Computed values

Ca2TeF2 (P-3m1), -1% biaxial strain in the (11-20) plane by DFT-PBEsol (remark: doubtful) -> directionally averaged hole effective mass (harmonic mean) 0.580 m_0
Mg2GaAl3O8 (R3m, rhombohedral), +2.4% biaxial strain in the (10-10) plane by DFT-PBEsol -> directionally averaged hole effective mass (harmonic mean) 1.446 m_0, strain-induced change in total energy 11.77 meV per atom, average in-plane normal stress (+ tensile, − compressive) 8.177 GPa
W2Mo2SSe7 (P3m1, trigonal), +1% biaxial strain in the (0001) plane by GLLB-SC -> directionally averaged hole effective mass (harmonic mean) 1.163 m_0
Ba2SnO4 (Fddd, orthorhombic) by DFT (LDA) (remark: doubtful) -> directionally averaged hole effective mass (harmonic mean) 1.868 m_0
GeSc2S4 (C2/m, monoclinic), on the lattice of GeIn2S4 by DFT-PBEsol -> directionally averaged hole effective mass (harmonic mean) 0.737 m_0
wolframite-type InNbO4, -1% biaxial strain in the (001) plane by DFT-PBEsol (remark: doubtful) -> directionally averaged hole effective mass (harmonic mean) 1.936 m_0
Cs2TlCl5 (I4mm, tetragonal), -1.5% uniaxial strain along [110] by DFT-PBEsol -> directionally averaged hole effective mass (harmonic mean) 2.033 m_0, strain-induced change in total energy 0.311 meV per atom, uniaxial stress σ (positive in tension) -0.149 GPa
ScPS2Se2 (P1) by DFT-r2SCAN -> directionally averaged hole effective mass (harmonic mean) 1.217 m_0, modulus of rigidity (Hill average) 15.75 GPa, isotropic Young's modulus in the Voigt–Reuss–Hill (VRH) scheme 39.78 GPa, ν_VRH 0.263, longitudinal sound speed in the polycrystalline material 3.869 km/s